[LAK on r2SCAN geometries] amorphous phase of In-Ga-Zn-O with 2:1:1 cation stoichiometry, O atom (bonded to 1 In and 2 Zn; 2.75 Å from the defect) at interstitial H (charge -1; as H on metal; nearest metals In at 1.8 Å, Zn at 2.0 Å, In at 2.8 Å, In at 2.9 Å and Ga at 2.9 Å) (remark: such values missed their lab check; a learned potential made the glass; usually not the lowest form at this charge): ¹⁷O C_Q = 2.86 MHz
[LAK on r2SCAN geometries] amorphous phase of In-Ga-Zn-O with 1:3:6 cation stoichiometry, O atom (bonded to 2 In, 1 Ga and 1 Zn; 3.18 Å from the defect) at interstitial H (charge -1; as a hydroxyl; nearest metals Ga at 2.3 Å, Zn at 2.4 Å, Zn at 2.7 Å, Zn at 2.8 Å and In at 3.0 Å) (remark: such values missed their lab check; a learned potential made the glass; metals trap two of the electrons, and in HSE06 such forms are almost never as stable as charge +1): ¹⁷O C_Q = -2.42 MHz
[HSE06 on r2SCAN geometries] amorphous phase of In-Ga-Zn-O with 1:1:2 cation stoichiometry, O atom (bonded to 1 Ga and 2 Zn; 3.71 Å from the defect) at interstitial H (charge +1; as a hydroxyl; nearest metals Ga at 2.4 Å, Zn at 2.5 Å, Zn at 2.6 Å, Zn at 2.8 Å and Ga at 2.9 Å) (remark: such values missed their lab check; a learned potential made the glass): ¹⁷O C_Q = 4.35 MHz
[HSE06 on r2SCAN geometries] amorphous In-Ga-Zn oxide (In:Ga:Zn = 3:2:1), O atom (bonded to 3 In; 2.86 Å from the defect) at an O vacancy holding one H (charge -1; as H on metal; the missing O was bonded to 3 In and 1 Ga; nearest metals Ga at 1.6 Å, In at 1.7 Å, In at 2.3 Å, In at 2.5 Å and Ga at 3.7 Å) (remark: such values missed their lab check; a learned potential made the glass; it may ionize in a larger cell; metals trap two of the electrons, and in HSE06 such forms are almost never as stable as charge +1): ¹⁷O C_Q = 6.02 MHz
[HSE06 on r2SCAN geometries] amorphous indium-zinc oxide (1:5 In:Zn), O atom (bonded to 1 In and 3 Zn; 2.51 Å from the defect) at an O vacancy holding two H (charge +2; as one H on metal and a hydroxyl; the missing O was bonded to 1 In and 3 Zn; nearest metals Zn at 1.9 Å, Zn at 2.2 Å, In at 2.3 Å, Zn at 2.8 Å and Zn at 3.1 Å) (remark: such values missed their lab check; a learned potential made the glass; the sign means little, as η is near 1): ¹⁷O C_Q = 2.75 MHz
[LAK on r2SCAN geometries] a-InGaZnO₄ cooled at a rate of 270 × 10¹² K/s, O atom (bonded to 2 In and 2 Ga at 1.87 to 2.28 Å), defect-free quenched configuration #7 (remark: such values missed their lab check; a learned potential made the glass): ¹⁷O C_Q = 2.99 MHz
[DFT (r2SCAN)] amorphous In-Ga-Zn oxide (In:Ga:Zn = 4:2:3), O atom (bonded to 3 In and 1 Zn at 1.94 to 2.35 Å), defect-free, quenched sample 6 (remark: such values missed their lab check; a learned potential made the glass): ¹⁷O C_Q = 1.04 MHz, η (EFG) = 0.51
[LAK on r2SCAN geometries] amorphous phase of In-Ga-Zn-O with 2:2:1 cation stoichiometry, O atom (bonded to 3 In and 1 Ga at 1.88 to 2.48 Å), defect-free quenched configuration #5 (remark: such values missed their lab check; a learned potential made the glass): ¹⁷O C_Q = -3.48 MHz
[DFT (r2SCAN)] amorphous phase of In-Ga-Zn-O with 4:1:1 cation stoichiometry, O atom (bonded to 3 In; 2.82 Å from the defect) at an O vacancy holding one H (charge +1; as H on metal; the missing O was bonded to 3 In and 1 Ga; nearest metals In at 2.1 Å, Ga at 2.2 Å, In at 2.3 Å, In at 2.7 Å and Zn at 3.0 Å) (remark: such values missed their lab check; a learned potential made the glass; the sign means little, as η is near 1): ¹⁷O C_Q = -3.24 MHz, η (EFG) = 0.98
[DFT (r2SCAN)] non-crystalline Ga₂O₃, O atom (bonded to 3 Ga at 1.87 to 1.97 Å), defect-free quenched configuration #3 (remark: such values missed their lab check; a learned potential made the glass): ¹⁷O C_Q = 5.79 MHz, η (EFG) = 0.86
[DFT (r2SCAN)] amorphous phase of In-Ga-Zn-O with 1:3:2 cation stoichiometry, O atom (bonded to 2 Ga and 1 Zn at 1.84 to 1.98 Å), defect-free quenched configuration #4 (remark: such values missed their lab check; a learned potential made the glass): ¹⁷O C_Q = 5.98 MHz, η (EFG) = 0.51
[LAK on r2SCAN geometries] amorphous In-Ga-Zn oxide (In:Ga:Zn = 10:1:1), O atom (bonded to 2 In and 1 Ga; to 3 In and 1 Ga without the defect; 3.79 Å from the defect) at interstitial H (charge +1; as a hydroxyl; nearest metals In at 2.5 Å, In at 2.6 Å, In at 2.8 Å, In at 2.9 Å and In at 2.9 Å) (remark: such values missed their lab check; a learned potential made the glass; the structure isn't a minimum in HSE06; includes a lasting rearrangement of the glass): ¹⁷O C_Q = 4.27 MHz